First-principles data

At the harmonic transition-state theory on RPBE//rev-vdW-DF2 level, the reaction N2O* → N2* + O* on Ir(111) precovered with 1.9 (MeCp) per nm² (1.61 nm² cell) shows a log10 kb (s⁻¹ per site, unit coverages) at 300 °C of -4.9 and a log10 of the reactive uptake coefficient at 300 °C, excluding site blocking by the layer of -4.9.
At the r2SCAN ΔSCF on r2SCAN+rVV10 geometries level, a C atom (bonded to H and 2 C, and to Ru of the surface; C-C 1.45 to 1.53 Å, C-surface Ru 2.18 Å; one of 2 alike) of intact adsorbed CpH on Ru(0001), with a quarter layer of O in hcp hollows (2×2) (coverage 0.99 per nm²) (remark: not checked against measurements; a bond of the surface opens) shows a core-level C 1s binding-energy shift (relative to C bonded to H and 2 C in gaseous CpH, a mean over 2 such atoms, after adding the adsorbate-free surface's work function) of -1.47 eV, an initial-state part of the C 1s shift (relative to C bonded to H and 2 C in gaseous CpH, a mean over 2 such atoms, after adding the adsorbate-free surface's work function) of 1.55 eV and a final-state (screening) part of the C 1s shift (relative to C bonded to H and 2 C in gaseous CpH, a mean over 2 such atoms, after adding the adsorbate-free surface's work function) of -3.02 eV.